First-principles data

w-BN(112̄0) (P6₃mc), 12.7 Å film | PBEsol | surface energy γ: 2.56 J/m^2
HfCoNiSi₂(100) (I4̄m2), 7.5 Å film | PET-OMat-S (machine-learned potential) | surface energy γ: 2.17 J/m^2
Ag₃O₄(010) (P2₁/c), 9.2 Å film | PBE+D3(BJ) (remark: doubtful: it includes the strain energy of another functional's geometry) | surface energy γ: 1.24 J/m^2
NbW₂CN₂(100) (C2), 6.1 Å film | r2SCAN | surface energy γ: 3.30 J/m^2
Al₂Se₃(010) (Cc), 13.4 Å film | SCAN (remark: doubtful: it includes the strain energy of another functional's geometry) | surface energy γ: 0.48 J/m^2
PdSeS(100) (Pca2₁), 8.5 Å film | PBE (remark: doubtful: it includes the strain energy of another functional's geometry) | surface energy γ: 0.55 J/m^2
B1 AlN(110), 15.7 Å film | MEAM (force field) | surface energy γ: 2.70 J/m^2
SrCa3O4 (C2/m), (010) surface, 3.4 Å film | rigid-ion Morse (force field) | surface energy γ: 1.25 J/m^2
θ-Al₂O₃(100) (C2/m), 5.7 Å film | PBE+D3(BJ) (remark: doubtful: it includes the strain energy of another functional's geometry) | surface energy γ: 0.96 J/m^2; vs experimental value: Al2O3 (phase not stated): mean surface energy 0.905 J/m² (polycrystal)
ordered W₀.₅Mo₀.₅N(112̄0) (P3m1), 5.8 Å film | PBE (remark: doubtful: it includes the strain energy of another functional's geometry) | surface energy γ: 1.34 J/m^2
PtNiGe2 (Pmn21), (100) surface, 3.6 Å film | MACE-MPA-0 (machine-learned potential) | surface energy γ: 0.92 J/m^2
alpha-GeTe(112̄0), 6.3 Å film | PBEsol (remark: doubtful: it includes the strain energy of another functional's geometry) | surface energy γ: 0.44 J/m^2
HfO2 (P42/nmc), (100) surface, 8.9 Å film | LDA (remark: doubtful: it includes the strain energy of another functional's geometry) | surface energy γ: 1.89 J/m^2
Sn3Se2Te (Immm), (100) surface, 8.7 Å film | TPSS (remark: doubtful: it includes the strain energy of another functional's geometry) | surface energy γ: 0.18 J/m^2
Y₂Sc₃N₅(010) (Immm), 4.6 Å film | PET-MAD-S 1.6 (machine-learned potential) | surface energy γ: 1.13 J/m^2
Y₂SSe₂(112̄0) (P6̄m2), 6.6 Å film | MACE-MPA-0 (machine-learned potential) | surface energy γ: 0.66 J/m^2
zinc-blende AlAs (F-43m), (110) surface, 12.2 Å film | PBEsol (remark: doubtful: it includes the strain energy of another functional's geometry) | surface energy γ: 0.80 J/m^2
ordered Ni₂Ge₀.₅Si₀.₅(010) (Pmn2₁), 5.0 Å film | BLYP (remark: doubtful: it includes the strain energy of another functional's geometry) | surface energy γ: 1.11 J/m^2
cubic Mg₂Ge(111), 3.7 Å film | WC (remark: doubtful: it includes the strain energy of another functional's geometry) | surface energy γ: 0.69 J/m^2
AlBN₂(112̄0) (P3m1), 10.0 Å film | PBEsol | surface energy γ: 0.98 J/m^2
ordered In₀.₄Ga₀.₄Al₀.₂P(112̄0) (R3m), 4.0 Å film | r2SCAN | surface energy γ: 0.63 J/m^2
B1 ErAs(110), 4.0 Å film | CHGNet 0.3.0 (machine-learned potential) (remark: not the ground state) | surface energy γ: 0.82 J/m^2
TiNbRuAl2 (I4mm), (110) surface, 6.5 Å film | PBEsol | surface energy γ: 1.94 J/m^2
TiGeSb(100) (P4/nmm), 7.4 Å film | PBEsol | surface energy γ: 1.44 J/m^2